orthorhombic diantimony triselenide (Pnma, No. 62), freestanding sheet, 2-layer | HSE06@PBE | CBM depth below vacuum 4.04 eV; vs experiment: Sb2Se3 (Pnma): electron affinity = 4.15 eV
rhombohedral AuCrO2 (R-3m, No. 166), neutral chromium-on-gold antisite defect (CrAu), 28-site supercell, all Δμ = 0 relative to the elemental phases | PBE | E_f -0.72 eV
rhombohedral YLuAsBi(11-20) surface (R3m, No. 160), 8.4 Å thick | PBE | work function Φ 3.93 eV
rhombohedral TiSn3S7Te (R3m, No. 160) | HSE06 | calculated largest Eg near the Fermi energy 0.529 eV | calculated occupied-unoccupied gap 0.529 eV
tetragonal CaBe2Ge2 (P4/nmm, No. 129), neutral germanium-site vacancy (VGe) (4-fold site), 30-site supercell, all Δμ = 0 relative to the elemental phases | PBE | E_f 0.84 eV
In (Fm-3m), Sb substituting for In, 1 in 27 | PW91 (remark: doubtful: it includes the strain energy of another functional's geometry) | substitution energy 0.06 eV
TlAg3 (Fm-3m) | PBEsol | maximum zone-centre vibrational frequency of the computational cell 125.6 cm^-1
rutile hafnium(IV) oxide (P4_2/mnm, No. 136), neutral hafnium-site vacancy (VHf), 24-atom supercell | LDA | average outward relaxation of the first-neighbor shell around the defect 0.148 Å | displacement d_max of the most displaced host atom 0.164 Å
orthorhombic TaWN2 (Pmm2, No. 25) | WC | average DOS within approximately ±0.4 eV of the Fermi level 0.397 states/eV per atom
orthorhombic ordered Zr0.5Ti0.5O2(1 0 0) surface (Pmma, No. 51), 3.9 Å thick | PBEsol | valence band maximum below the vacuum level 7.13 eV
B33 ZrNi(0 1 0) surface, 19.7 Å thick | LDA (remark: doubtful: it includes the strain energy of another functional's geometry) | surface energy γ 1.91 J/m2
monoclinic KEuAu2Al2(0 1 0) surface (Cm, No. 8), 4.9 Å thick | PBE | surface energy γ 0.44 J/m2